Computed values

[DD-PBE0 on HSE06 geometries] baddeleyite-type hafnium dioxide, Si-Ti pair (Si_Hf–Ti_Hf), charge +1, spin 1/2, about C1 symmetry, nucleus: O with 3 Hf at 2.04 to 2.14 Å, 4.8 Å from the atom with the most spin (remark: a lower, rearranged state exists): isotropic part of the ¹⁷O hyperfine tensor = -4.79 MHz, ¹⁷O anisotropic HFCC A_aniso (A∥ = A_iso + 2A_aniso) = -4.56 MHz, nuclear quadrupole coupling constant of ¹⁷O = 0.61 MHz, site spin magnetisation (Voronoi-cell integration) = 0.026 electrons